Within hybrid DFT (HSE06), substitutional fluorine on the oxygen site adjacent to an oxygen-on-nitrogen antisite in sinoite (Si$_2$N$_2$O) (most stable geometry for each charge state) (remark: not checked against measurements) is found to have a charge-state -2 relaxation volume, Fermi level pinned to the valence band edge of 4.9 Å³, a relaxation volume in charge state -2 with the Fermi level at the conduction band minimum of -13.7 Å³, a gradient of formation energy against tensile biaxial strain, (001) plane, charge -2, p-type limit (E$_F$ at VBM) of 31 meV/% and a rate of change of formation energy with axial tensile strain, stress applied along [100] only, charge -2, electron chemical potential at the valence band maximum of -122 meV/%.